With DD-PBE0 on HSE06 geometries, we obtain for substitutional Ga on the Al site paired with a vacancy on the Al sublattice in theta-aluminum(III) oxide in C2/m (charge -2, spin 1/2, on the Al site with 4 O at a mean 1.77 Å and the Al site with 4 O at a mean 1.77 Å, about C1 symmetry, nucleus: Al with 6 O at 1.84 to 1.97 Å, part of the defect, 3.54 Å from the atom with the most spin) an e²qQ/h of ²⁷Al of 5.73 MHz and a Voronoi atomic spin population ρ of 0.000 electrons.
Calculations on substitutional Hf on the Al site paired with substitutional Y on the Al site in aluminium nitride (AlN) (charge 0, spin 1/2, about C1 symmetry, nucleus: Al with 4 N at 1.87 to 1.89 Å, 3.18 Å from the atom with the most spin) with r²SCAN on HSE06 geometries yield an e²qQ/h of ²⁷Al of 1.66 MHz and a Voronoi atomic spin population ρ of 0.006 electrons.